Calculated properties

According to HSE06 ΔSCF on r²SCAN+rVV10 geometries, a Hf atom (in C13H17HfO; bonded to O and 10 C, and to Si of the surface) of the adsorbed product of the step Si-H* + Hf(MeCp)2Me(OMe) → Si-Hf(MeCp)2(OMe)* + CH4 on H/Si(100)-(2×1) (1 ML, one H per dimer atom) (surface concentration Γ = 0.85 nm⁻²) (remark: its lab check passed, but had no case like this; its calibration, in a metal, may not carry over; the product may have lower forms; less sure for a transition metal in a compound) has a Hf 4f7/2 binding energy (referenced to the vacuum level of the adsorbate-free surface, calibrated to one measured line) of 20.35 eV. At the RPBE level, a periodically ordered alloy containing 1 Sc_Al per 4 Al lattice sites in aluminum nitride (AlN) [P63mc] (wurtzite-type, uncharged Al3ScN4 cell in space group P3m1 with full (0001) monolayers of Sc) shows a mean a-axis lattice parameter in terms of the host cell of 3.235 Å and a c_avg (host-cell basis) of 5.200 Å. According to rev-vdW-DF2//r²SCAN+rVV10, the reaction 1/2 O2(g) → O(surface) on initially bare Ge(100), with buckled dimers (p(2×2)), after adsorbing 1.6 O per nm² (1.28 nm² cell) (remark: r2SCAN+rVV10 missed its lab check on metals; a rebuilt layer, which a real surface needn't reach) has an integral reaction energy at this coverage, averaged from zero coverage of -2.44 eV and an average reaction energy from 0.8 per nm² to this coverage of -2.43 eV. At the transition-state theory on ωB97M(2)//PBE0-D3(BJ) level, the gas-phase reaction BCl2(NHEt) → BCl2(NH2) + C2H4 (remark: not checked against measurements) shows a log10 of the high-pressure-limit unimolecular rate constant k∞ in s⁻¹ at 200 °C of -25.3, a log10 of the high-pressure-limit unimolecular rate constant k∞ in s⁻¹ at 300 °C of -18.4 and a log10 of the high-pressure-limit unimolecular rate constant k∞ in s⁻¹ at 400 °C of -13.6. According to r²SCAN+rVV10, SiHCl3 adsorbed on 4H-SiC(0001), with one OH on each top Si atom (coverage 1.02 per nm², intact) (remark: an idealized termination) has a shortest nonbonded Cl···H distance between adsorbate Cl and surface H of 2.70 Å, a largest Si-Cl bond length change upon adsorption of 0.002 Å and a largest Si-H bond length change upon adsorption of 0.000 Å. At the r²SCAN+rVV10 level, OH precursor or reactant on an unpassivated β-Si3N4(0001) surface (adsorbed as the whole molecule, 0.67 per square nanometre) (remark: the surface is metastable, as it has a lower form) shows a Bader net charge on the adsorbed molecule or its fragments of -0.84 e, an adsorption-induced vacuum level shift of 0.19 eV and a magnitude of the net Hirshfeld spin moment on the adsorbate of 0.01 μB. According to HSE06 on r²SCAN+rVV10 geometries, the 180° domain wall on (21-30) in wurtzite GaN (an IDB* with a kink every 2½ cells, whose step moves those kinks, at -4% biaxial strain across the polar axis) (remark: not checked against measurements; small changes of the gap are unreliable) has a computed energy gap (of a single domain, on the supercell's k-mesh) of 3.33 eV, a computed energy gap (with the walls, on the supercell's k-mesh) of 3.44 eV, a VBM shift relative to a single domain of -0.03 eV and a CBM shift with respect to the single domain of 0.08 eV. According to LAK on r²SCAN geometries, an In atom (bonded to 5 O; 3.00 Å from the defect) at an O vacancy holding one H (charge -1; as H on metal; the missing O was bonded to 4 In; nearest metals Ga at 1.7 Å, In at 1.7 Å, In at 1.8 Å, In at 3.2 Å and Zn at 3.6 Å) in amorphous 4:1:1 indium-gallium-zinc oxide (remark: such values missed their lab check, which had only other elements; a learned potential made the glass; it may ionize in a larger cell; metals trap two of the electrons, and in HSE06 such forms are almost never as stable as charge +1; the sign means little, as η is near 1) has a ¹¹⁵In quadrupolar coupling constant C_Q of -376 MHz. According to harmonic transition-state theory on optB88-vdW//rev-vdW-DF2, the reaction N(CH3)2* → CH3NCH2* + H* on Cu(111) (remark: the same calculation in rev-vdW-DF2 missed its lab check on barriers) has a log10 of the rate constant of the forward reaction in s⁻¹ at 200 °C of 3.9, a log10 of the rate constant of the forward reaction in s⁻¹ at 300 °C of 5.6, a log10 of the rate constant of the forward reaction in s⁻¹ at 400 °C of 6.8 and a log₁₀(k_−1/s⁻¹), reverse step, per site with θ = 1 for each reacting adsorbate, T = 300 °C of 5.5. At the DFT (r2SCAN) level, hydrogen at the coincidence-lattice interface of molybdenum (110) with the (0001) face of β-phase Si3N4 (solute coverage 1 atom per 1.05 nm², 15:2 coincidence cell, 19.5° rotation, Si3N4 strained 3.6% and 1.5%) (remark: not checked against measurements; an idealized interface, with no sites tried inside the Si3N4) shows a solute trapping energy at the most stable trap site relative to an interstitial site in bulk Mo, negative if trapped of -1.09 eV. According to harmonic transition-state theory on optB88-vdW//rev-vdW-DF2, the reaction HCOOH* + F* → HCOO* + HF* on the Rh(111) surface (remark: the same calculation in rev-vdW-DF2 missed its lab check on barriers; a lower minimum than the products' lies just after the saddle) has a log₁₀(k_−1/s⁻¹), reverse step, per site with θ = 1 for each reacting adsorbate, T = 300 °C of 8.1. At the rev-vdW-DF2 level, the AlH(CH3)2Cl* + Rh(CO)2* → Al(CH3)2Cl* + RhH(CO)2* step on the (110) surface of RhAl with mixed Al/Rh termination (remark: the saddle has no imaginary mode on a rigid slab; the barrier may be far too high, as the path may not begin at the reactant's lowest pose) shows an Al–H distance in the transition state, breaking bond of 2.95 Å, a H–Rh distance in the transition state, forming bond of 1.64 Å, a net Bader charge of the adsorbate at the transition state of -0.79 e and a zero-point energy correction to the forward activation energy of 0.00 eV. According to RPBE + a wind-force scattering model, the hop of a host Al atom into an adjacent Al vacancy in Al6Re [Cmcm] (Al(8g) → equivalent site, jump length 2.74 Å, fractional displacement (-0.36, 0, 0)) (remark: the same calculation in r2SCAN missed its lab check; its sign is often wrong in transition metals) has a K (= Z*w·ρ, j ∥ jump direction, negative along the electron flow) of 104 μΩ-cm. According to ωB97M-V//ωB97X-D3(BJ), gaseous Ru(EtCp)Et(CO) (name: carbonyl(ethyl)(ethylcyclopentadienyl)ruthenium) has a Ru 4d character of the orbital vacated on vertical ionization of 76 %, a C 2p character of the orbital vacated on vertical ionization of 15 % and an RMS radius of the orbital vacated by vertical ionization of 1.4 Å. According to transition-state theory on r²SCAN+rVV10, the reaction PhCOOH → C7H5O2* + H* (by O-H scission, with the H going to the surface's N; PhCOOH = benzoic acid) on bare TiN(100) (1.16 nm² cell, gas at 10 Pa) (remark: this method missed its lab check on sticking probabilities; a structure isn't fully relaxed; the path was followed in a higher electronic state; the product can fall back, so it assumes a further step that takes 1 s) has a log10(net TOF / s⁻¹) at 150 °C, without competing reactions of 3.9, a log10(net TOF / s⁻¹) at 250 °C, without competing reactions of 3.3, a log10(net TOF / s⁻¹) at 350 °C, without competing reactions of 2.7 and a log10(net TOF / s⁻¹) at 450 °C, without competing reactions of 1.0. At the ωB97M-V/SMD//B3LYP-D4 with 12 explicit outer waters level, the dication [Ga(C6H4NO2)(H2O)4]²⁺ in water (octahedral, singlet, ligand bound by 1 carboxyl O and 1 ring N; ligand, in any protonation state: picolinate) shows a summed IAO partial charge of the outer waters of 0.61 e. At the rev-vdW-DF2 level, the reaction Ti(N(CH3)2)2(C2H5)Cl* → Ti(N(CH3)2)2(C2H4)Cl* + H* on Al-terminated Al3Ti(110) (remark: this method puts whole depositions too far uphill) shows a surface reaction energy ΔE, each adsorbate in its own cell of 0.46 eV. According to rev-vdW-DF2, SiI3N(C(CH3)(NCH3))(CH3) adsorbed on Si-terminated IrSi(011) (axes b < a < c) (remark: this method missed its lab check; a lower, chelated state may have been missed) has an Ead (negative = bound) of -1.49 eV and a formation energy w.r.t. CH4(g), NH3(g), SiH4(g), HI(g) and H2(g) of 0.34 eV. At the r²SCAN+rVV10 + harmonic transition-state theory on rescaled r²SCAN geometries and vibrations level, N_i diffusion in IrAl [Pm-3m] (at 1 bar N2, assuming a dilute solution and no compound formation) (remark: not checked against measurements; the real crystal is probably full of vacancies, unlike this ideal one) shows a log₁₀ of the permeability Φ (atoms m⁻¹ s⁻¹) at 100 °C of -33.3, a log₁₀ of the permeability Φ (atoms m⁻¹ s⁻¹) at 400 °C of -10.2 and a log₁₀ of the permeability Φ (atoms m⁻¹ s⁻¹) at 800 °C of 0.5. At the hybrid DFT (HSE06) level, N on O's site in amorphous In-Ga-Zn oxide (In:Ga:Zn = 1:2:1) (at an O site originally bonded to Ga at 1.88 Å, Ga at 1.93 Å, Ga at 1.98 Å, Fermi level at the conduction band minimum, against ½N2 and ½O2) (remark: a learned potential made the glass; not checked against measurements, and a related check on crystals missed; one site in one model; includes a lasting rearrangement of the glass) shows an E_f (q = -1) of 3.45 eV. At the PBE0-D3(BJ)//ωB97X-D3(BJ) level, the gas-phase dissociation B(tBu)Cl2 → BCl2 + tBu (remark: not checked against measurements) shows a 0 K bond dissociation energy of 3.90 eV. At the DFT (r2SCAN) level, a vacancy of O next to interstitial H in wurtzite ZnO [P63mc] (net spin 0 μB at charge +3 and 1 μB at charge +2, in a metastable form at charge +3) (remark: one charge is never the lowest (negative U); the pair isn't bound at some charges; such values missed their lab check) shows a Franck–Condon relaxation energy in charge state +3 after a vertical transition from charge state +2 of 1.06 eV. According to r²SCAN ΔSCF on r²SCAN+rVV10 geometries, an S atom (bonded to H and C, and to 2 Ru of the surface) of intact adsorbed PhSH on clean Ru(0001) surface (surface concentration Γ = 0.99 nm⁻²) (remark: not checked against measurements; at best metastable, as a reacted form is lower) has a core-level S 2p3/2 binding-energy shift (relative to S bonded to H and C in gaseous PhSH, after adding the adsorbate-free surface's work function) of -0.19 eV, an initial-state part of the S 2p3/2 shift (relative to S bonded to H and C in gaseous PhSH, after adding the adsorbate-free surface's work function) of 2.93 eV and a final-state (screening) part of the S 2p3/2 shift (relative to S bonded to H and C in gaseous PhSH, after adding the adsorbate-free surface's work function) of -3.12 eV. At the r²SCAN+rVV10 level, Pca21-phase Hf0.5Zr0.5O2 doped with 12.5% Gd and 6.25% Ti (cation-site basis) and containing 3.12% compensating O vacancies (O-site basis) (cell and ions relaxed to zero stress, single Hf13Zr13Gd4Ti2O62 SQS cell) (remark: the polar phase is strongly distorted) shows a ρ of 7.974 g/cm3 and an effective polar vibrational mode frequency of 288 cm^-1.